Compound & Space group & Case & Method & Remark & Result \\
\hline
MoRuGe₄(010) slab & P2₁/m & 5.2 Å thick layer & r2SCAN meta-GGA & - & computed band gap 0.00 eV \\
Al₅N₄P & I4̄m2 & - & HISS & - & DOS within ~0.4 eV of EF 0.010 states/eV per atom \\
hafnium disulfide & Fd3̄m & neutral V(S) defect, 24-atom simulation cell & r2SCAN meta-GGA & - & average displacement of first-nearest-neighbor atoms away from the defect site 0.309 Å; maximum host-atom displacement Δr_max 0.356 Å \\
ordered Sn₀.₈₇₅Si₀.₁₂₅ & P4̄m2 & - & r2SCAN meta-GGA & - & unit-cell parameter a 4.537 Å; unit-cell edge length c 12.89 Å; calculated density 5.375 g cm⁻³; average nearest-neighbor distance 2.765 Å; average nearest-neighbor distance around Si (CN = 4) 2.677 Å \\
InSn₂(001) slab & I4/mmm & 14.7 Å thick layer & LDA+SOC & doubtful & DOS within ~0.2 eV of EF 0.618 states/eV per atom \\
Pt₂B & P6₃/mmc & Hf(Pt) defect, site fraction 1/16 & r2SCAN meta-GGA & - & DOS within ~0.4 eV of EF 0.375 states/eV per atom \\
Sc4N2Te3 & Pnma & Cl substituting for Te (4-fold site), 1 in 12 & r2SCAN meta-GGA & doubtful & net magnetic moment of the simulation cell (spin only) 0.346 μB; largest single-site spin moment (m_max) 0.040 μB \\
Pb4SnS4Se & Imm2 & (010) surface, 5.9 Å film & DFT (PBEsol) & - & surface formation energy 0.16 J/m2 \\
indium monotelluride-II & - & Zr(In) defect, site fraction 1/16 & HSE06 hybrid DFT & - & DOS within ~0.4 eV of EF 0.375 states/eV per atom \\
CsCl-type cobalt monosilicide & Pm3̄m & Cu(Si) defect, site fraction 1/16 & r2SCAN meta-GGA & doubtful: it includes the strain energy of another functional's geometry & substitutional energy -0.76 eV \\
La₂Pd₅P₂ & P4/mmm & neutral Cᵢ defect, 36-atom supercell, elemental reference states & r2SCAN meta-GGA & - & E_form 1.62 eV \\
Ga₇Te₁₀ & R32 & C(Ga) defect (site 1 of 3), site fraction 1/14 & r2SCAN meta-GGA & - & unit-cell parameter a 14.54 Å; unit-cell edge length c 17.63 Å; average nearest-neighbor distance at the 4-coordinate dopant site 2.275 Å; ΔV/V (per-atom volumes) -2.902 % \\